DFT results

HSE06 gives Ti6CuP2 (P-62m) a near-Fermi-level density of states (DOS, window half-width ≈ 0.2 eV) of 0.549 states/eV per atom, a GH of 99.62 GPa, a polycrystalline Young's modulus (Hill) of 248.0 GPa, a c11 of 307.3 GPa, a c12 of 103.1 GPa and a c13 of 103.8 GPa.
r²SCAN predicts that Nb3Au2 (I4/mmm) (-0.5% biaxial strain in the (001) plane) has a near-Fermi-level density of states (DOS, window half-width ≈ 0.2 eV) of 0.654 states/eV per atom, an E_strain of 0.876 meV/atom and an avg. in-plane stress (+ = tension) of -1.437 GPa.